compound, symmetry, case, theory, result, measured
CuGa2In2O7, P63/mmc, -, r2SCAN meta-GGA, crystallographic density Dx 6.42 g/cc; E_compound − E_competing phases 156 meV atom⁻¹; cohesive energy 4.47 eV atom⁻¹; total density of states (TDOS) at EF 0.05 per eV per atom, -
CaO6V3, C2/m, -, r2SCAN meta-GGA, crystallographic density Dx 3.99 g/cc; E_compound − E_competing phases 37 meV atom⁻¹; cohesive energy 6.12 eV atom⁻¹, -
Ba2O8V3, Pba2, -, r²SCAN+U, crystallographic density Dx 4.56 g/cc; E_compound − E_competing phases 117 meV atom⁻¹, -
HgGaO2, P-1, -, r2SCAN meta-GGA, crystallographic density Dx 9.41 g/cc; E_compound − E_competing phases 19 meV atom⁻¹; cohesive energy 3.63 eV atom⁻¹, -
Ba16O23Pt8Se, Amm2, -, r2SCAN meta-GGA, crystallographic density Dx 7.94 g/cc; E_compound − E_competing phases 41 meV atom⁻¹; cohesive energy 5.17 eV atom⁻¹, -
CaKO5Re, P4/nmm, -, r2SCAN meta-GGA, crystallographic density Dx 3.95 g/cc; E_compound − E_competing phases -1 meV atom⁻¹; cohesive energy 5.43 eV atom⁻¹, -
BLa2N3, P21/c, -, r2SCAN meta-GGA, crystallographic density Dx 6.30 g/cc; E_compound − E_competing phases 110 meV atom⁻¹; cohesive energy 6.20 eV atom⁻¹, -
HgCrO4, P21/c, -, r2SCAN meta-GGA, crystallographic density Dx 6.07 g/cc; E_compound − E_competing phases -24 meV atom⁻¹; cohesive energy 3.88 eV atom⁻¹, density = 6.14 g/cm³
As2Cu2Th, P-3m1, -, r2SCAN meta-GGA, crystallographic density Dx 8.54 g/cc; E_compound − E_competing phases 18 meV atom⁻¹; cohesive energy 4.64 eV atom⁻¹, -
Ge2SbTeZr2, Pmma, -, r2SCAN meta-GGA, crystallographic density Dx 7.44 g/cc; E_compound − E_competing phases 15 meV atom⁻¹; cohesive energy 4.75 eV atom⁻¹; total density of states (TDOS) at EF 0.29 per eV per atom, -
C9GeInMg4Mo6Ta6, Cm, -, r2SCAN meta-GGA, crystallographic density Dx 9.15 g/cc; cohesive energy 6.42 eV atom⁻¹; total density of states (TDOS) at EF 0.37 per eV per atom, -
EuIn12S7Se7Zn, R3, -, r²SCAN+rVV10, crystallographic density Dx 4.95 g/cc; E_compound − E_competing phases 163 meV atom⁻¹; cohesive energy 3.39 eV atom⁻¹, -
Cu7Se4, Pnma, -, r²SCANh, crystallographic density Dx 6.64 g/cc; E_compound − E_competing phases 10 meV atom⁻¹, -
ordered NbSe1.5S1.5, P-1, -, r2SCAN meta-GGA, crystallographic density Dx 4.94 g/cc; cohesive energy 4.47 eV atom⁻¹, -
RhPb, P6/mmm, -, r2SCAN meta-GGA, crystallographic density Dx 12.29 g/cc; E_compound − E_competing phases 9 meV atom⁻¹; cohesive energy 4.28 eV atom⁻¹; total density of states (TDOS) at EF 0.32 per eV per atom, -
La5O24Os4Sr7, P1, -, r2SCAN meta-GGA, crystallographic density Dx 6.89 g/cc; E_compound − E_competing phases 36 meV atom⁻¹; cohesive energy 6.00 eV atom⁻¹; total density of states (TDOS) at EF 0.12 per eV per atom, -
NSi24Ti36, P4/m, no spin, r2SCAN meta-GGA, crystallographic density Dx 4.40 g/cc; cohesive energy 5.51 eV atom⁻¹; total density of states (TDOS) at EF 0.686 per eV per atom, -
thoreaulite (O6SnTa2), -, -, r2SCAN meta-GGA, crystallographic density Dx 8.20 g/cc; E_compound − E_competing phases -28 meV atom⁻¹; cohesive energy 6.77 eV atom⁻¹, -
O10TiV2W, P21, -, r²SCAN+U, crystallographic density Dx 3.81 g/cc; E_compound − E_competing phases 0 meV atom⁻¹, -
BaMg3Te5Zn, P213, -, r²SCAN+rVV10, crystallographic density Dx 4.50 g/cc; cohesive energy 3.27 eV atom⁻¹, -
Cs2PtGe3, P-62m, -, r²SCAN+rVV10, crystallographic density Dx 5.79 g/cc; E_compound − E_competing phases 86 meV atom⁻¹; cohesive energy 3.60 eV atom⁻¹; total density of states (TDOS) at EF 0.37 per eV per atom, -
Nd3BeAlS7, P63, -, r2SCAN meta-GGA, crystallographic density Dx 4.44 g/cc; E_compound − E_competing phases 70 meV atom⁻¹, -
LaRh3O6, C2/m, -, r2SCAN meta-GGA, crystallographic density Dx 6.75 g/cc; E_compound − E_competing phases 19 meV atom⁻¹; cohesive energy 5.35 eV atom⁻¹, -
AlLi6Se49Ta24, Cm, -, r²SCAN+D4, crystallographic density Dx 7.82 g/cc; E_compound − E_competing phases 24 meV atom⁻¹; total density of states (TDOS) at EF 0.23 per eV per atom, -